Calculated properties

- hydroxylated monoclinic HfO$_{2}$($\bar{1}$11) surface (2.3 terminal OH/nm², 2.3 bridging OH/nm²), surface O atom (bonded to 3 Hf, and to Hf of the adsorbate; 1.3 Å below the adsorbate-free surface's top heavy atom) beside intact adsorbed HfBr4, surface concentration Γ = 0.76 nm⁻²: r2SCAN ΔSCF on r2SCAN+rVV10 geometries (remark: its lab check passed, but had no case like this; at best metastable, as a reacted form is lower; a bond of the surface opens) core-level O 1s binding energy (from the vacuum level of the adsorbate-free surface, calibrated to one measured line) 535.47 eV, core-level O 1s binding-energy shift (relative to the substrate's own line) 0.27 eV, initial-state part of the O 1s shift (relative to the substrate's own line) 0.34 eV, final-state (screening) part of the O 1s shift (relative to the substrate's own line) -0.07 eV
- clean (110)-oriented NiAl surface, O atom (in C5MoO5; bonded to C; one of 5 alike) of reacted Mo(CO)6 (split into C5MoO5 (on Al and Ni) and CO (on Ni)), surface concentration Γ = 1.08 nm⁻²: RPBE ΔSCF on r2SCAN+rVV10 geometries (remark: its lab check passed, but had no case like this; other products may be lower) core-level O 1s binding energy (from the Fermi level, calibrated to one measured line) 532.41 eV
- AlN(0001) slab with a mixed top termination of 75% Al–OH and 25% Al–H$_{2}$O, surface O atom (bonded to H and Al, and to Hf of the adsorbate; donating an H bond to Cl; 0.1 Å below the adsorbate-free surface's top heavy atom; one of 3 alike) beside intact adsorbed HfCl4, surface concentration Γ = 1.00 nm⁻²: HSE06 ΔSCF on r2SCAN+rVV10 geometries (remark: its lab check passed, but had no case like this; the slab has an unscreened polarization field; the surface is metastable, as it has a lower form; the slab's own field lowers the top's lines by roughly 0.55 eV against the substrate's; at best metastable, as a reacted form is lower; a bond of the surface opens) core-level O 1s binding energy (from the vacuum level of the adsorbate-free surface, calibrated to one measured line) 536.55 eV
- orthorhombic Hf$_{0.5}$Zr$_{0.5}$O$_{2}$ capacitor with W(001) electrodes, O atom (bonded to 1 W at 2.00 Å and 3 Zr at 2.12 to 2.44 Å; 1.9 Å into the orthorhombic Hf0.5Zr0.5O2 from the electrode's outer plane that the polarization points away from) in a stack: PBEsol ΔSCF on r2SCAN geometries (remark: atoms' shifts narrowly missed their lab check; one small model of the interface; the oxide's binding energies are probably too high) core-level O 1s binding energy (from the Fermi level, calibrated to one measured line) 530.96 eV
- bare a-InGaZnO$_{4}$ surface, surface O atom (bonded to Zn and 2 Ga; 0.9 Å below the surface's top heavy atom): PBEsol ΔSCF on r2SCAN+rVV10 geometries (remark: its lab check passed, but had no case like this; one small patch, and a learned potential made the glass) core-level O 1s binding energy (from the vacuum level, calibrated to one measured line) 537.25 eV, core-level O 1s binding-energy shift (relative to the substrate's own line) 1.16 eV
- Ru(0001), with a full layer of H in fcc hollows, O atom (in OH; bonded to H, and to 3 Ru of the surface) of reacted atomic O (turned into OH (with H from the slab, on Ru)), coverage 0.99 per nm²: RPBE ΔSCF on r2SCAN+rVV10 geometries (remark: other products may be lower) core-level O 1s binding energy (from the Fermi level, calibrated to one measured line) 531.41 eV
- clean (110)-oriented RuAl surface, O atom (bonded to C and Si, and to Al of the surface; one of 2 alike) of intact adsorbed Si(OEt)4, surface concentration Γ = 1.00 nm⁻²: r2SCAN ΔSCF on r2SCAN+rVV10 geometries (remark: its lab check passed, but had no case like this; at best metastable, as a reacted form is lower) core-level O 1s binding energy (from the Fermi level, calibrated to one measured line) 531.49 eV
- hydroxylated α-cristobalite SiO$_{2}$(101) (single silanols, 4.9 OH/nm²), O atom (in H3OSi; bonded to H and Si; accepting an H bond from O, donating an H bond to O) of the adsorbed product of the step O-SiH2I* + H2O → O-SiH2(OH)* + HI (earlier: SiH2I2 binds at O-H and loses I as HI), surface concentration Γ = 0.61 nm⁻²: r2SCAN ΔSCF on r2SCAN+rVV10 geometries (remark: its lab check passed, but had no case like this; the product may have lower forms) core-level O 1s binding energy (from the vacuum level of the adsorbate-free surface, calibrated to one measured line) 538.41 eV, core-level O 1s binding-energy shift (relative to the substrate's own line) 0.44 eV, initial-state part of the O 1s shift (relative to the substrate's own line) -0.01 eV, final-state (screening) part of the O 1s shift (relative to the substrate's own line) 0.45 eV
- amorphous Al$_{2}$O$_{3}$ film with TiN(001) top and bottom electrodes and 5.2 × 10¹⁴ cm⁻² of extra oxygen, O atom (bonded to 3 Al at 1.76 to 2.13 Å; 3.8 Å into the amorphous Al2O3 from the electrode's outer plane) in a stack: r2SCAN ΔSCF (remark: atoms' shifts narrowly missed their lab check; one small model of the interface; the stack has a lower, rebuilt form; the oxide's binding energies are probably too high) core-level O 1s binding energy (from the Fermi level, calibrated to one measured line) 530.54 eV
- fluorinated anatase TiO2(001), with 4.7 terminal F per nm², surface O atom (bonded to 3 Ti; 3.4 Å below the surface's top heavy atom; one of 6 alike): PBEsol ΔSCF on r2SCAN+rVV10 geometries (remark: its lab check passed, but had no case like this; the real surface's full reconstruction is left out) core-level O 1s binding energy (from the vacuum level, calibrated to one measured line) 536.57 eV
- clean m-ZrO$_{2}$($\bar{1}$11), surface O atom (bonded to 2 Zr, and to W of the adsorbate; 0.1 Å above the adsorbate-free surface's top heavy atom) beside reacted WF6 (split into F5W (on O and Zr) and F (on Zr)), surface concentration Γ = 0.75 nm⁻²: PBEsol ΔSCF on r2SCAN+rVV10 geometries (remark: its lab check passed, but had no case like this; other products may be lower) core-level O 1s binding energy (from the vacuum level of the adsorbate-free surface, calibrated to one measured line) 535.72 eV, core-level O 1s binding-energy shift (relative to the substrate's own line) 0.38 eV
- HfO$_{2}$/SiO$_{2}$ (Al-doped) on Si(001), mean line of the regular O atoms inside the amorphous HfO2 in a stack: HSE06 ΔSCF (remark: one small model of the interface; includes this model's interface dipole) core-level O 1s binding energy (from the valence band maximum of Si, calibrated to one measured line) 530.91 eV
- o-phase Hf$_{0.5}$Zr$_{0.5}$O$_{2}$ MIM stack (TiN(111) electrodes, O excess of 5.6 atoms nm⁻²), O atom (bonded to 2 Zr at 2.10 to 2.43 Å and 2 Hf at 2.13 to 2.33 Å; 4.0 Å into the orthorhombic Hf0.5Zr0.5O2 from the electrode's outer plane that the polarization points away from) in a stack: LAK ΔSCF on r2SCAN geometries (remark: atoms' shifts narrowly missed their lab check; one small model of the interface; the oxide has a head-to-head domain wall; the oxide's binding energies are probably too high) core-level O 1s binding energy (from the Fermi level, calibrated to one measured line) 531.58 eV
- H-terminated Ge(100)-(2×1) (one H per dimer atom), O atom (in ClMoO2; bonded to Mo; one of 2 alike) of the adsorbed product of the step Ge-H* + MoO2Cl2 → Ge-MoO2Cl* + HCl, surface concentration Γ = 0.78 nm⁻²: PBEsol ΔSCF on r2SCAN+rVV10 geometries (remark: its lab check passed, but had no case like this; the product may have lower forms; less sure, as electrons probably drifted into a level that the hole pulls down) core-level O 1s binding energy (from the vacuum level of the adsorbate-free surface, calibrated to one measured line) 535.13 eV
- clean Mo(110), O atom (bonded to C, and to 2 Mo of the surface; one of 2 alike) of intact adsorbed tricarbonyl(2,3-dimethylbutadiene)ruthenium, surface concentration Γ = 0.89 nm⁻²: RPBE ΔSCF on r2SCAN+rVV10 geometries (remark: its lab check passed, but had no case like this; at best metastable, as a reacted form is lower) core-level O 1s binding energy (from the Fermi level, calibrated to one measured line) 531.36 eV
- monoclinic HfO$_{2}$(001) sandwiched between TaN(001) electrodes, O atom (bonded to 2 Hf at 1.98 to 2.19 Å and 1 Ta at 2.09 Å; 3.0 Å from the defect's centre; 2.0 Å into the monoclinic HfO2(001) from the electrode's outer plane) at O on N's site (in the electrode's outer plane) in a stack: r2SCAN ΔSCF (remark: atoms' shifts narrowly missed their lab check; one small model of the interface; the stack has a lower, rebuilt form; the oxide's binding energies are probably too high) core-level O 1s binding energy (from the Fermi level, calibrated to one measured line) 531.44 eV
- OH-terminated 4H-SiC(0001) (one OH per surface Si atom), surface O atom (bonded to H and Si, and to Hf of the adsorbate; donating an H bond to O; level with the adsorbate-free surface's top heavy atom; one of 3 alike) beside intact adsorbed HfF4, surface concentration Γ = 1.02 nm⁻²: HSE06 ΔSCF on r2SCAN+rVV10 geometries (remark: its lab check passed, but had no case like this; an idealized termination) core-level O 1s binding energy (from the vacuum level of the adsorbate-free surface, calibrated to one measured line) 537.48 eV
- clean Cu(111), O atom (in C5MoO5; bonded to C; one of 5 alike) of the adsorbed product of the step Mo(CO)6 → Mo(CO)5* + CO*, surface concentration Γ = 1.14 nm⁻²: RPBE ΔSCF on r2SCAN+rVV10 geometries (remark: its lab check passed, but had no case like this; the product may have lower forms) core-level O 1s binding energy (from the Fermi level, calibrated to one measured line) 532.30 eV
- (0001) face of wurtzite-structure ZnO after hydroxylation, carrying 5.6 OH bridges per nm², surface O atom (bonded to H and 2 Zn; accepting an H bond from O; 0.2 Å above the adsorbate-free surface's top heavy atom) beside the adsorbed product of the step O-H* + InMe3 → O-InMe2* + CH4, surface concentration Γ = 0.92 nm⁻²: r2SCAN ΔSCF on r2SCAN+rVV10 geometries (remark: its lab check passed, but had no case like this; the slab has an unscreened polarization field; the slab's own field lowers the top's lines by roughly 0.2 eV against the substrate's; the product may have lower forms) core-level O 1s binding energy (from the vacuum level of the adsorbate-free surface, calibrated to one measured line) 534.47 eV, core-level O 1s binding-energy shift (relative to the substrate's own line) 1.20 eV, initial-state part of the O 1s shift (relative to the substrate's own line) 0.16 eV
- clean (100)-oriented TiN surface, O atom (bonded to 2 H, and to Ti of the surface) of intact adsorbed H2O, surface concentration Γ = 0.86 nm⁻²: RPBE ΔSCF on r2SCAN+rVV10 geometries (remark: its lab check passed, but had no case like this) core-level O 1s binding energy (from the Fermi level, calibrated to one measured line) 534.08 eV
- amorphous Al$_{2}$O$_{3}$ surface with OH at an areal density of 7.2 nm⁻², surface O atom (bonded to H, and to C of the adsorbate; 0.2 Å below the adsorbate-free surface's top heavy atom) beside reacted CF2 (turned into CH2F2O (with H2O from the slab, with no bond to the surface)), surface concentration Γ = 0.90 nm⁻²: HSE06 ΔSCF on r2SCAN+rVV10 geometries (remark: its lab check passed, but had no case like this; one small patch, and a learned potential made the glass; the surface is metastable, as it has a lower form; other products may be lower) core-level O 1s binding energy (from the vacuum level of the adsorbate-free surface, calibrated to one measured line) 540.59 eV, core-level O 1s binding-energy shift (relative to the substrate's own line) 4.60 eV
- clean Rh(111), O atom (in CO; bonded to C) of the adsorbed product of the step Ru(dmbd)(CO)3 → Ru(dmbd)(CO)2* + CO* (dmbd = 2,3-dimethylbutadiene), surface concentration Γ = 1.01 nm⁻²: RPBE ΔSCF on r2SCAN+rVV10 geometries (remark: its lab check passed, but had no case like this; the product may have lower forms) core-level O 1s binding energy (from the Fermi level, calibrated to one measured line) 530.41 eV
- CoSi$_{2}$(111) (bare, Si-Co-Si termination), O atom (bonded to H and C, and to Si of the surface) of intact adsorbed EtOH, surface concentration Γ = 0.91 nm⁻²: PBEsol ΔSCF on r2SCAN+rVV10 geometries (remark: its lab check passed, but had no case like this) core-level O 1s binding energy (from the Fermi level, calibrated to one measured line) 534.14 eV